DFT results

We ran r2SCAN on Co₂Ti₂GeTe [No. 122] and found that its electronic permittivity by r2SCAN is 18.54.
When Dy₂O₃ (dysprosia) [No. 167] is calculated with r2SCAN, the electronic permittivity by r2SCAN is 3.92. Experiment gives Dy2O3 (Ia-3) an electronic permittivity of 3.42 (optical region, evaporated thin film).
When BeHgF₄ [No. 141] is calculated with r2SCAN, the electronic permittivity by r2SCAN is 2.49.
When ZnSnP₂ (zinc tin phosphide) [No. 8] is calculated with r2SCAN, the electronic permittivity by r2SCAN is 10.90. When ZnSnP2 (disordered zincblende, F-43m) is measured, the electronic permittivity is 8.3 (300 K).